DFT results

Calculations on Ac5 Se4 Si1 (space group #87) with r2SCAN+rVV10 yield a volume of 31.9 Å³/atom.
With r2SCAN, from the Fermi surface, we obtain for TiRh4CdIn2 (space group I4/mmm) a mean plasma frequency of 3.33 eV.
Calculations on the (100) surface of CaCu4Sn2 (space group I4/mcm) with r2SCAN (remark: on (100), C next to Ca and Cu, O to Ca and Sn) yield a barrier to splitting adsorbed CO2 in r2SCAN of 0.82 eV, a barrier to splitting gaseous CO2 in r2SCAN of 0.159 eV and a transition-state energy for splitting CO2 in r2SCAN of 0.16 eV.
Calculations on Al7 Gd8 Mo1 O24 (space group #2) with r2SCAN yield a density of 7.49 g/cm³, an energy above competing phases of 34 meV/atom and a cohesive energy of 6.74 eV/atom.
Calculations on a (001) slab of Bi3 Hf4 Te1 (space group #59) with r2SCAN+D4 yield a work function of 4.36 eV.
Calculations on the point defect V_Er in Er4 O12 Zr3 (space group #2) with the study of a defect in HSE06 (with r2SCAN's lattice and size correction) (remark: 4f levels left out) yield a defect's acceptor level by HSE06, above the valence-band top of 1.62 eV and a defect's deepest level by HSE06, from the nearer band edge of 1.62 eV.
Calculations on Ga2 Ge1 Na2 S6 (space group #43) with DD-r2SCANH with spin-orbit coupling yield a calculated band gap of 4.75 eV. Experiment gives it a band gap of 3.1 eV (orthorhombic).
Calculations on La3ZrSb5 (space group P63/mcm) with r2SCAN+rVV10 yield a calculated band gap of 0.00 eV.